At the DFT-PBE level, monoclinic MnPd (space group C2/m, monoclinic) (remark: not the ground state) shows a density of states within about 0.2 eV of the Fermi energy of 0.439 states/eV per atom, a mean Fermi velocity ⟨v_F⟩ of 5.190 10⁵ m/s, an electron spin polarization in an energy window around E_F of -28.28 % and a largest single-site spin moment (m_max) of 3.852 μ_B. Experimentally, MnPd (CuAuI type, P4/mmm) has an ordered moment of 4.4 μB (for Mn, 298 K, neutron diffraction). According to rev-vdW-DF2, monoclinic NbW2VSi5 (space group Cm, monoclinic) has a density of states within about 0.2 eV of the Fermi energy of 0.324 states/eV per atom. At the DFT-PBE level, rhombohedral CuSnO3 (space group R-3, rhombohedral) (on the lattice of MnSnO3) shows a density of states within about 0.2 eV of the Fermi energy of 0.888 states/eV per atom and a largest single-site spin moment (m_max) of 0.575 μ_B. At the DFT-PBEsol level, SnAg2Ga (space group Fm-3m) (at 12 GPa) shows a density of states within about 0.2 eV of the Fermi energy of 0.399 states/eV per atom and a mean Fermi velocity ⟨v_F⟩ of 12.00 10⁵ m/s. At the optB88-vdW level, tetragonal Ba2HgCdO4 (space group P4/mmm, tetragonal) shows a density of states within about 0.2 eV of the Fermi energy of 0.124 states/eV per atom. According to DFT-r2SCAN, trigonal Ru4Pt (space group P-3m1, trigonal) (-3% biaxial strain in the (0001) plane, other dimensions held) has a density of states within about 0.2 eV of the Fermi energy of 0.808 states/eV per atom, a strain energy per atom of 67.06 meV atom⁻¹ and an average in-plane stress (σ_xx + σ_yy)/2 (tensile > 0) of -27.86 GPa. At the vdW-DF2 level, monoclinic Ni3Sn3Bi (space group Cm, monoclinic) shows a density of states within about 0.2 eV of the Fermi energy of 0.655 states/eV per atom. According to DFT-r2SCAN, Ti3Hf2C2N3 (space group R3m) (-2.4% biaxial strain in the (0001) plane) has a density of states within about 0.2 eV of the Fermi energy of 0.259 states/eV per atom, a strain energy per atom of 23.60 meV atom⁻¹ and an average in-plane stress (σ_xx + σ_yy)/2 (tensile > 0) of -15.15 GPa. According to DFT (LDA), tetragonal RbGaCuN2 (space group P-4m2, tetragonal) (on the lattice of RbScCuN2) has a density of states within about 0.2 eV of the Fermi energy of 0.539 states/eV per atom. According to AM05, tetragonal MoSiC2 (space group P-4m2, tetragonal) (+3% biaxial strain in the (001) plane, other dimensions held) has a density of states within about 0.2 eV of the Fermi energy of 0.651 states/eV per atom, a mean Fermi velocity ⟨v_F⟩ of 4.006 10⁵ m/s, a strain energy per atom of 27.46 meV atom⁻¹ and an average in-plane stress (σ_xx + σ_yy)/2 (tensile > 0) of 11.92 GPa. At the DFT-r2SCAN level, orthorhombic Ta3W2N5 (space group Amm2, orthorhombic) shows a density of states within about 0.2 eV of the Fermi energy of 0.344 states/eV per atom. According to DFT-r2SCAN, monoclinic VW3MoC4N (space group Cm, monoclinic) (+2.25% uniaxial strain along [100]) has a density of states within about 0.2 eV of the Fermi energy of 0.143 states/eV per atom, a strain energy per atom of 12.08 meV atom⁻¹ and a uniaxial stress σ (positive in tension) of 16.94 GPa. According to DFT-PBE, orthorhombic Mg2InN (space group Cmcm, orthorhombic) has a density of states within about 0.2 eV of the Fermi energy of 0.156 states/eV per atom. At the DFT-PBE level, tetragonal SrCo2As2 (space group I4/mmm, tetragonal) shows a density of states within about 0.2 eV of the Fermi energy of 0.685 states/eV per atom, an electron spin polarization in an energy window around E_F of 29.03 % and a largest single-site spin moment (m_max) of 0.448 μ_B. At the DFT-PBE level, orthorhombic ZrMoN2 (space group Pmm2, orthorhombic) shows a density of states within about 0.2 eV of the Fermi energy of 0.110 states/eV per atom. At the DFT-PBEsol level, monoclinic TaW7 (space group C2/m, monoclinic) (-0.75% biaxial strain in the (001) plane) shows a density of states within about 0.2 eV of the Fermi energy of 0.393 states/eV per atom, a strain energy per atom of 3.204 meV atom⁻¹ and an average in-plane stress (σ_xx + σ_yy)/2 (tensile > 0) of -4.059 GPa. At the DFT-PBE level, cubic La2TiFeS6 (space group Fm-3m, cubic) (remark: doubtful) shows a density of states within about 0.2 eV of the Fermi energy of 0.219 states/eV per atom. According to DFT-PBE, hexagonal NbCrGe (space group P-62m, hexagonal) has a density of states within about 0.2 eV of the Fermi energy of 0.563 states/eV per atom. According to LDA (VWN), Ta2GeSi3 (space group Amm2) (on the lattice of W2GeSi3) has a density of states within about 0.2 eV of the Fermi energy of 0.272 states/eV per atom. According to DFT-PBE, orthorhombic Ru2Pt (space group Immm, orthorhombic) has a density of states within about 0.2 eV of the Fermi energy of 0.785 states/eV per atom and a mean Fermi velocity ⟨v_F⟩ of 5.042 10⁵ m/s. According to DFT (LDA), tetragonal Pb2NbTiO6 (space group P4/mmm, tetragonal) (+3% uniaxial strain along [110]) has a density of states within about 0.2 eV of the Fermi energy of 0.258 states/eV per atom and a largest single-site spin moment (m_max) of 0.000 μ_B. At the DFT-PBEsol level, hcp Hf (space group P63/mmc) shows a density of states within about 0.2 eV of the Fermi energy of 0.795 states/eV per atom and a mean Fermi velocity ⟨v_F⟩ of 3.948 10⁵ m/s. At the DFT-PBE level, SrCoOS (space group Pmmm) (at 4 GPa) shows a density of states within about 0.2 eV of the Fermi energy of 0.658 states/eV per atom, a mean Fermi velocity ⟨v_F⟩ of 3.361 10⁵ m/s, an electron spin polarization in an energy window around E_F of -75.70 % and a largest single-site spin moment (m_max) of 1.810 μ_B. At the DFT-PBE level, orthorhombic TaWN2 (space group Pmm2, orthorhombic) (+2% biaxial strain in the (010) plane) shows a density of states within about 0.2 eV of the Fermi energy of 0.429 states/eV per atom, a mean Fermi velocity ⟨v_F⟩ of 4.817 10⁵ m/s, a strain energy per atom of 19.31 meV atom⁻¹ and an average in-plane stress (σ_xx + σ_yy)/2 (tensile > 0) of 14.30 GPa.